First-principles data

O vacancy in an Ru(0001)-electrode stack of amorphous SiO2 holding 1.1 more O per nm², in a-SiO2, 3.8 Å from the outermost atomic plane of the electrode at interface 2, coordinated by 2 Si, 10.5×10¹³ cm⁻²; HSE06 (remark: one site in one model; run without spin; not checked against measurements); formation energy at the electrode's Fermi level (against O2 molecules) 5.85 eV; scavenging energy to move this site's O into the electrode (negative if favourable) (between the electrode's inner atoms) 7.01 eV; energy to move this site's O to the nearer interface (negative if favourable) 2.98 eV